First-principles data

Task: estimate the r2SCAN result for tetragonal LaScV₂O₈ [I-4m2] (remark: doubtful).
Answer: directional harmonic mean hole mass ⟨1/mh*⟩⁻¹ 1.477 m0

Task: estimate the PET-MAD-S 1.6 (machine-learned potential) result for orthorhombic FrCs₃I₄ [Cmmm].
Answer: frequency of the lowest Γ-point optical mode (negative values denote imaginary frequencies) 17.93 cm^-1

Q: What does HISS give for tetragonal MoNi [P4/mmm] (lattice parameters set to MoIr values) (remark: doubtful: the cells may be in different spin or electronic states, so their differences needn't come from the stated change; without LO-TO splitting)?
A: The highest-frequency Γ mode without LO–TO splitting is 237 cm^-1.

Task: estimate the HSE06 result for FeGaGe [F-43m] (remark: doubtful: a missing or small moment may come from starting with too little spin, or none).
Answer: volume 14.6 Å³ per atom

Task: estimate the r2SCAN+rVV10 result for rhombohedral InGeSbSe₄ [R3m] (shear strain of +4.5% between the [11-20] and [0001] directions).
Answer: ΔE vs. the undeformed cell 2.640 meV/atom and stress in shear 0.734 GPa

Q: What does r2SCAN give for LaNi2In2B [P4/mmm]?
A: The frequency of the lowest Γ-point optical mode (negative values denote imaginary frequencies) is -49.52 cm^-1.

Q: What does LDA give for tetragonal NbNi₄Al₅ [P4/mmm]?
A: The ΔEf is -0.64 eV atom⁻¹.

Q: What does LDA (VWN) give for cubic rubidium tantalate (lattice parameters set to KTaO₃ values)?
A: The computed minimum direct energy gap is 2.477 eV.

Task: estimate the MACE-MPA-0 (machine-learned potential) result for Ti3Au [P4/mmm].
Answer: frequency of the lowest Γ-point optical mode (negative values denote imaginary frequencies) 100.8 cm^-1

Q: What does PET-OMAD-S (machine-learned potential) give for rhombohedral Ga₄AlN₄As [R3m]?
A: The frequency of the lowest Γ-point optical mode (negative values denote imaginary frequencies) is 59.63 cm^-1.

Q: What does HSE06 give for orthorhombic In₂GaAlSb₄ [Amm2]?
A: The computed VBM–CBM gap is 0.54 eV.

Q: What does PBEsol give for cubic ScPdCuSn [F-43m]?
A: The ΔEf is -0.66 eV atom⁻¹.

Task: estimate the PBEsol result for orthorhombic Cs₂PdSe₂ [Immm] (lattice parameters set to Cs₂PdS₂ values).
Answer: frequency of the lowest Γ-point optical mode (negative values denote imaginary frequencies) 38.02 cm^-1, mean clamped-ion dielectric constant 7.050 and isotropically averaged refractive index n(λ → ∞) 2.655

Task: estimate the HSE06 result for Cd3ZnTe3S [Pmm2].
Answer: volume 30.9 Å³ per atom

Q: What does rVV10 give for hexagonal ErHBr₂ [P6₃/mmc]?
A: The ρ is 6.173 g/cm3, the average distance from each atom to its closest neighbor is 2.577 Å, the lattice constant a is 3.845 Å and the mean Er-site bond distance (CN = 3) is 2.220 Å.

Task: estimate the vdW-DF3-opt1 result for tetragonal Ir₄Pt₂NiRhAl₄ [I4mm].
Answer: mean density of states in a window of roughly ±0.4 eV centred on EF 0.866 states/eV per atom

Q: What does HSE06 give for tetragonal Cd₂SnSiP₄ [I-4] (-2.4% biaxial strain parallel to (110))?
A: The computed VBM–CBM gap is 1.96 eV.

Q: What does PBEsol give for monoclinic Na₂CaSnSTe₃ [Cm] (+1% biaxial strain parallel to (100)) (remark: doubtful)?
A: The mean clamped-ion dielectric constant is 5.225 and the isotropically averaged refractive index n(λ → ∞) is 2.286.

In the lab, MnB2 (P6/mmm) shows a band gap of 0 eV (a metal, no gap).
Q: What does r2SCAN give for AlB2-type MnB2 [P6/mmm]?
A: The computed VBM–CBM gap is 0.00 eV.

Q: What does HSE06 give for NbTaMo4 [P3m1]?
A: The volume is 16.1 Å³ per atom.

Q: What does r2SCAN give for tetragonal TiSi₃C₄ [P-4m2] (remark: doubtful)?
A: The average electron effective mass is 0.37 m0.

Q: What does HSE06 give for Mg2Cu2AsP [Imma]?
A: The enthalpy of mixing ΔH_mix from the P4/nmm end members MgCuAs and MgCuP is 5.382 meV/atom.

Q: What does optB86b-vdW give for ZrNb3C3 [R3m] (remark: doubtful: the average over energy may be far from the value at the Fermi level itself, and can even change the other way)?
A: The mean density of states in a window of roughly ±0.2 eV centred on EF is 0.660 states/eV per atom.

Q: What does r2SCAN+rVV10 give for trigonal InGeS₃ [P-31m]?
A: The average electron effective mass is 0.23 m0.

Task: estimate the PBEsol result for ZnCd3SSe2Te [Cm] (+3% uniaxial strain along [010]).
Answer: frequency of the lowest Γ-point optical mode (negative values denote imaginary frequencies) 32.84 cm^-1

Task: estimate the EAM (force field) result for cubic MoCu₃ [Fm-3m] (remark: without LO-TO splitting).
Answer: highest-frequency Γ mode without LO–TO splitting 222 cm^-1

Task: estimate the r2SCAN result for orthorhombic strontium hafnate [Cmcm] (-1% biaxial strain parallel to (001)).
Answer: volume 13.5 Å³ per atom

Task: estimate the r2SCAN result for K3HF2 [P-3m1].
Answer: computed VBM–CBM gap 3.94 eV

Task: estimate the PET-OMat-S (machine-learned potential) result for tetragonal MgNiO₂ [P4/mmm].
Answer: Debye temperature from elastic constants 687.5 K

Task: estimate the HSE06+D3 result for rhombohedral TiAs₂S₆ [R3] (+1.5% biaxial strain parallel to (0001)).
Answer: frequency of the lowest Γ-point optical mode (negative values denote imaginary frequencies) 96.17 cm^-1

Task: estimate the r2SCAN result for trigonal AgCaYF₆ [P3].
Answer: second-order elastic constant C33 167.4 GPa, second-order elastic constant C44 43.07 GPa, Poisson's ratio (Hill) 0.317, longitudinal wave speed cL in a polycrystal 5.391 km/s, polycrystalline transverse sound velocity 2.790 km/s and Debye temperature from elastic constants 399.7 K

Task: estimate the r2SCAN result for In2Al3P5 [Imm2] (on the lattice of In2Al3As5).
Answer: computed VBM–CBM gap 1.75 eV